{"formula": "Sr3Pt4Ga7", "sg": "C2/m, no. 12", "xc": "r2SCAN", "ħω_p (intraband, unscreened) [eV]": 3.69, "minimum Drude plasma frequency over polarization directions [eV]": 2.61, "first (lowest) plasmon energy [eV]": 13.12, "localized surface plasmon resonance quality factor −ε1/ε2 at 633 nm": 0.56, "opaque-surface solar absorptance α_sol [%]": 33, "T_lum (film thickness 10 nm) [%]": 26}
{"formula": "Mg5InSn2", "sg": "Immm, no. 71", "xc": "r2SCAN", "ħω_p (intraband, unscreened) [eV]": 6.19, "minimum Drude plasma frequency over polarization directions [eV]": 5.23, "first (lowest) plasmon energy [eV]": 11.94, "localized surface plasmon resonance quality factor −ε1/ε2 at 633 nm": 0.70, "opaque-surface solar absorptance α_sol [%]": 24, "T_lum (film thickness 10 nm) [%]": 16}
{"formula": "ScHfNi2", "sg": "Amm2", "xc": "r2SCAN", "ħω_p (intraband, unscreened) [eV]": 4.02, "minimum Drude plasma frequency over polarization directions [eV]": 3.51, "first (lowest) plasmon energy [eV]": 14.89, "localized surface plasmon resonance quality factor −ε1/ε2 at 633 nm": 0.09, "opaque-surface solar absorptance α_sol [%]": 41, "T_lum (film thickness 10 nm) [%]": 24}
{"formula": "LaAg2In", "sg": "P6_3/mmc, no. 194", "xc": "r2SCAN", "ħω_p (intraband, unscreened) [eV]": 4.03, "minimum Drude plasma frequency over polarization directions [eV]": 3.36, "first (lowest) plasmon energy [eV]": 11.00, "localized surface plasmon resonance quality factor −ε1/ε2 at 633 nm": 0.27, "opaque-surface solar absorptance α_sol [%]": 41, "T_lum (film thickness 10 nm) [%]": 36}
{"formula": "BaCuAg", "sg": "P-6m2, no. 187", "xc": "r2SCAN", "ħω_p (intraband, unscreened) [eV]": 4.10, "minimum Drude plasma frequency over polarization directions [eV]": 3.37, "first (lowest) plasmon energy [eV]": 5.88, "localized surface plasmon resonance quality factor −ε1/ε2 at 633 nm": 0.54, "opaque-surface solar absorptance α_sol [%]": 44, "T_lum (film thickness 10 nm) [%]": 41}
{"formula": "Cu2Ag3Au8", "sg": "P2/m, no. 10", "xc": "r2SCAN", "ħω_p (intraband, unscreened) [eV]": 6.64, "minimum Drude plasma frequency over polarization directions [eV]": 6.08, "localized surface plasmon resonance quality factor −ε1/ε2 at 633 nm": 2.2, "opaque-surface solar absorptance α_sol [%]": 21, "T_lum (film thickness 10 nm) [%]": 46, "width of the photon-energy range with hyperbolic dispersion [eV]": 0.00}
{"formula": "VCoIrAl", "sg": "F-43m, no. 216", "xc": "r2SCAN", "ħω_p (intraband, unscreened) [eV]": 1.67, "first (lowest) plasmon energy [eV]": 20.11, "opaque-surface solar absorptance α_sol [%]": 48, "T_lum (film thickness 10 nm) [%]": 14, "⟨ε2^inter⟩ (800–2500 nm)": 23}
{"formula": "Mg2Ag7InSb2", "sg": "Cmmm, no. 65", "xc": "r2SCAN", "ħω_p (intraband, unscreened) [eV]": 4.05, "minimum Drude plasma frequency over polarization directions [eV]": 3.26, "first (lowest) plasmon energy [eV]": 10.55, "localized surface plasmon resonance quality factor −ε1/ε2 at 633 nm": 0.33, "opaque-surface solar absorptance α_sol [%]": 36, "T_lum (film thickness 10 nm) [%]": 24}